Within r2SCAN meta-GGA, Ge1 Ti1 V1 (space group I4/mmm) (-0.5% strain applied along the [100] axis) is found to have a calculated bandgap of 0.00 eV. Within r2SCAN meta-GGA, In4 Ni1 (space group Pm-3m) is found to have a cell volume per atom of 24.4 A^3/atom. Pb3 S1 Se1 Te2 Zn1 (space group Pm) (+2.4% strain along the [001] axis, no transverse cell relaxation) was studied in HSE03, where its calculated bandgap equals 1.18 eV. Cl1 Se1 Y1 (space group F-43m) (in the unit cell of LaSeCl) was studied in G0W0+BSE, where its reflectance (589 nm) equals 18.30 % and its index of refraction at 589 nm equals 2.495. 3R-niobium disulfide (space group R3m) was studied in GFN1-xTB (tight binding) (remark: doubtful: it relaxed to a cell whose proportions differ from the given one's by over 8%), where its electronic density of states near the Fermi level (within about 0.2 eV) equals 1.403 states/eV per atom and its ⟨v_F⟩ equals 1.158 10⁵ m/s. Within r2SCAN meta-GGA, K1 Li1 Na1 S4 V1 (space group I-4) is found to have a calculated smallest direct gap of 1.641 eV. CsRb3Te2 (space group P-4m2) was studied in r2SCAN meta-GGA, where its formation energy per atom equals -1.21 eV per atom. GaAlB2Sb4 (space group Pmm2) (+1% biaxial strain in the (001) plane) was studied in PET-OMat-S (machine-learned potential) (remark: without LO-TO splitting), where its highest Γ-point phonon frequency equals 494 1/cm.